Calculated properties

[r²SCAN] NiAg2Cu4 (R3m): net spin moment = 0.06 μ_B/atom
[r2SCAN+D3(BJ)] CoSi4O10 (P4/ncc): net spin moment = 0.20 μ_B/atom
[SCAN+rVV10] Fe5Ge (Cmmm): net spin moment = 2.16 μ_B/atom
[TM] C4H12CuN2O6 (C2/c): net spin moment = 0.04 μ_B/atom
[r²SCAN] Y3Co3Sn (Cmcm): net spin moment = 0.34 μ_B/atom
[HSE06] Co6AgCu (C2/m) (remark: doubtful: the cell isn't fully relaxed): net spin moment = 1.50 μ_B/atom
[HSE12s] Co2CuIn4 (C2/m): net spin moment = 0.53 μ_B/atom
[PBEsol+SOC] Mn2HfTeO8 (Cmmm): net spin moment = 0.50 μ_B/atom
[PBEsol] TaTi3O8 (R-3): net spin moment = 0.05 μ_B/atom
[MVS] Rb2CrCl2Br2 (I4/mmm), spins alternating (110) planes: net spin moment = 0.00 μ_B/atom
[r²SCAN] Co3Ni2Cu2 (R3m), at 3 GPa: net spin moment = 0.96 μ_B/atom
[TASK] SrCaNi2O4 (I4/mmm): net spin moment = 0.22 μ_B/atom
[rev-vdW-DF2] CuCoCl3 (Cmc21): net spin moment = 0.60 μ_B/atom
[r²SCAN] Pd6MnNiS8 (P2/m), +1% uniaxial strain along [100], other dimensions held: net spin moment = 0.25 μ_B/atom
[PBEsol] UPt2P2 (P4/nmm) (remark: doubtful): net spin moment = 0.50 μ_B/atom
[r2SCAN+SOC] Co2CuAl (P4/mmm): net spin moment = 0.53 μ_B/atom
[HSE06] Pb3Fe2O4Cl2 (I4/mmm): net spin moment = 0.73 μ_B/atom
[WC] Fe3Zn (R-3m), spins ferromagnetic: net spin moment = 1.89 μ_B/atom
[SCAN] Mo2RuCo3 (R-3m): net spin moment = 0.87 μ_B/atom
[PBEsol] Cr5Co3 (Cmmm): net spin moment = 0.18 μ_B/atom
[PBEsol] PbMn5S6 (P3m1): net spin moment = 1.92 μ_B/atom
[TPSS] Hf2Co6B (Fm-3m): net spin moment = 0.31 μ_B/atom
[r²SCAN] W2CrTe4Se2 (P3m1): net spin moment = 0.23 μ_B/atom
[r²SCAN] BaAg2CuF8 (I-4), at 5 GPa: net spin moment = 0.08 μ_B/atom
[r²SCAN] ZrScFe7 (Cm): net spin moment = 1.65 μ_B/atom
[PBEsol+SOC] Ti3Co4 (I4/mmm): net spin moment = 0.71 μ_B/atom
[r²SCAN] U3RuRh2Sn3 (P-6), +0.5% biaxial strain in the (0001) plane: net spin moment = 0.71 μ_B/atom
[PBEsol+SOC] Mn3Pt (P-4m2), +1.5% biaxial strain in the (100) plane: net spin moment = 0.00 μ_B/atom
[HSE06] FeN (F-43m), on the lattice of ZnN: net spin moment = 0.02 μ_B/atom
[r²SCAN] TaCo2Ni (I-4m2), +4.5% shear strain between [100] and [001]: net spin moment = 0.52 μ_B/atom
[PBEsol] Cu4O3 (I41/amd), +0.75% uniaxial strain along [100]: net spin moment = 0.13 μ_B/atom
[r²SCAN] LaFeSnN (P4/nmm), spins alternating (001) planes: net spin moment = 0.00 μ_B/atom